First-principles data

At the r²SCAN level, Ti$_2$Co$_2$Cu (100) in P4/mbm, #127 (13.3 Å film) shows a WF of 3.84 eV. At the r²SCAN level, a neutral Cu vacancy in Ag3Cu in P4/mmm (32-atom cell) (remark: doubtful) shows a density of states N(E) averaged over approximately E$_F$ ± 0.4 eV of 0.291 states/eV per atom. According to r²SCAN, Cd$_2$SnO$_4$ in C2/m, #12 has a reciprocal of the direction-averaged inverse hole effective mass of 1.537 mₑ. At the r2SCAN-L level, a palladium substitutional on iridium in Cu3Au-type TiIr$_3$ (1 in 24) shows a density of states N(E) averaged over approximately E$_F$ ± 0.4 eV of 0.729 states/eV per atom. According to r²SCAN, V$_2$AgO$_6$ (100) in P-1, #2 (3.5 Å film) (remark: doubtful) has a magnetic moment per atom of 0.11 μ_B/atom. According to HSE06, Ge2Si3 in I41 has a theoretical largest energy gap near the Fermi level of 1.060 eV and a theoretical gap between the highest occupied and lowest unoccupied levels of 1.060 eV. At the WC level, the (110) surface of La4CuZn in P4/mmm (10.5 Å film) shows a WF of 2.18 eV. At the PBEsol level, Zr$_3$Fe$_2$Cu (110) in P4/mmm, #123 (8.8 Å film) shows a surface energy σ of 1.86 J/m^2. At the LDA level, Y2IrRh in P4/mmm shows a density of states N(E) averaged over approximately E$_F$ ± 0.4 eV of 0.433 states/eV per atom. At the HSE06 level, Cd$_3$Zn$_2$SSe$_4$ (11-20) in R3m, #160 (4.1 Å film) shows an electron affinity χ of 3.41 eV. At the PBEsol level, AuAgSb in F-43m, #216 (remark: without LO-TO splitting) shows a highest optical phonon frequency at Γ of 135 cm-1. At the r²SCAN level, a nickel substitutional on aluminum in ScAlO$_3$ perovskite in Pnma, #62 (1 in 8) shows a substitution energy E$_{sub}$ of 6.03 eV. At the HSEsol level, a neutral vacant aluminum site in Zr$_5$AlSb$_3$ in P6$_3$/mcm, #193 (36-atom cell) shows a density of states N(E) averaged over approximately E$_F$ ± 0.4 eV of 0.446 states/eV per atom. At the PBEsol+D3(BJ) level, Sr$_2$ZnPAs in P2$_1$/m, #11 (remark: doubtful: it includes the strain energy of another functional's geometry) shows a formation energy of -0.90 eV atom⁻¹. At the r²SCAN level, a magnesium substitutional on sodium (12-fold site) in Na$_2$Ge$_3$P$_3$ in P-1, #2 (1 in 8) shows a lattice constant a of 3.611 Å, a cell length b of 8.972 Å, a c-axis lattice parameter of 11.29 Å, an average bond length at the dopant site (12 nearest neighbors) of 3.301 Å and a ΔV/V (per-atom volumes) of -1.024 %. At the r2SCAN+D4 level, a neutral vacant sulfur site (next to 3 La) in BaLa$_2$S$_4$ in Cmcm, #63 (28-atom cell, from the pure elements) shows a ΔE$_f$ of 4.86 eV. At the PBEsol level, L12 AgCu$_3$ (111) in Pm-3m, #221 (6.4 Å film) (remark: doubtful: the k-mesh, or the interpolation on it, may be too coarse) shows a surface energy σ of 1.43 J/m^2. According to PBEsol, Bi substituting for Ta (7-fold site) in Ta3B4 in Immm (1 in 15) has a substitution energy E$_{sub}$ of 7.42 eV. According to r²SCAN, a manganese substitutional on vanadium in B2 VRu in Pm-3m, #221 (12.5% Mn) (remark: doubtful: the cells may be in different spin or electronic states, so their differences needn't come from the stated change) has a lattice constant a of 2.995 Å, an average bond length at the dopant site (8 nearest neighbors) of 2.613 Å and a ΔV/V (per-atom volumes) of 0.910 %. At the r²SCAN level, a neutral vacant lanthanum site in La$_2$Rh$_4$Ge$_3$Si in P-4m2, #115 (30-atom cell) shows an average outward displacement of the defect's nearest neighbors of -0.029 Å and a maximum change in position of a host atom of 0.092 Å. According to PET-MAD-S 1.6 (machine-learned potential), BaMoW2Se3 in P21/m has a Hill-averaged shear modulus G$_H$ of 29.20 GPa, a Young's modulus (Voigt–Reuss–Hill average) of 74.02 GPa, a highest Γ-point phonon frequency of the simulation cell of 253.6 cm-1, an alloy formation enthalpy from the P63/m parent compounds BaMo$_3$Se$_3$ and BaW$_3$Se$_3$ of -1.274 meV/atom, a Poisson's ratio (Hill) of 0.267 and a longitudinal sound velocity v$_l$ (polycrystalline) of 3.248 km s⁻¹. At the LDA level, a cadmium substitutional on zinc (site 2 of 4) in ordered ZnS$_{0.875}$Se$_{0.125}$ in P-4m2, #115 (12.5% Cd) shows a theoretical largest energy gap near the Fermi level of 1.593 eV and a theoretical gap between the highest occupied and lowest unoccupied levels of 1.593 eV. According to optB88-vdW, a silver substitutional on bismuth (6-fold site) in laitakarite (Bi$_4$Se$_3$) (25% Ag) has a theoretical gap between the highest occupied and lowest unoccupied levels of 0.000 eV. According to r2SCAN+SOC, a neutral vacant N site (site 5 of 5) in Nb5WCN5 in Cm (periodic cell with 36 atoms) has a density of states N(E) averaged over approximately E$_F$ ± 0.4 eV of 0.256 states/eV per atom. At the N12 level, a palladium substitutional on gold (10-fold site) in Au$_2$Cu$_2$Sn in I4mm, #107 (1 in 10) shows a density of states N(E) averaged over approximately E$_F$ ± 0.4 eV of 0.311 states/eV per atom. According to PBEsol+DMFT, a neutral vacant selenium site (next to 1 Ga and 3 V) in V$_3$FeGaSe$_8$ in R3m, #160 (26-atom cell) has a highest long-lived on-site d-electron moment in the paramagnetic (PM) phase of 2.390 Bohr magnetons and a maximum equal-time d-shell moment of 2.711 Bohr magnetons. At the DD-r2SCANH level, a cadmium substitutional on zinc in MgHg$_2$Zn$_2$Se$_5$ in I-4m2, #119 (1 in 10) shows a theoretical largest energy gap near the Fermi level of 1.605 eV and a theoretical gap between the highest occupied and lowest unoccupied levels of 1.605 eV. According to PBEsol, HfTaFe$_4$ in F-43m, #216 has a density of states N(E) averaged over approximately E$_F$ ± 0.4 eV of 1.081 states/eV per atom, a spin polarisation in the vicinity of the Fermi level of -20.30 %, a Hill-averaged shear modulus G$_H$ of 89.66 GPa, a Young's modulus (Voigt–Reuss–Hill average) of 234.6 GPa, a C$_{11}$ of 296.9 GPa and a C$_{12}$ of 157.4 GPa. According to PBEsol, CaAg$_4$P$_2$ in Cmmm, #65 has a density of states N(E) averaged over approximately E$_F$ ± 0.4 eV of 0.251 states/eV per atom, a Hill-averaged shear modulus G$_H$ of 31.01 GPa, a Young's modulus (Voigt–Reuss–Hill average) of 84.00 GPa and a Poisson's ratio (Hill) of 0.354. According to vdW-DF2, a sheet of LiSnBr3 in Cmc21 (1 layer) has a m$_e$* of 0.57 mₑ. At the LDA level, a two-dimensional crystal of ZrP$_2$O$_6$F$_2$ in P-3m1, #164 (1 layer) shows a theoretical min. direct gap of 4.264 eV. According to PBEsol, a cadmium substitutional on yttrium in M'-YTaO$_4$ in P2/c, #13 (1 in 4) has a substitution energy E$_{sub}$ of 8.99 eV.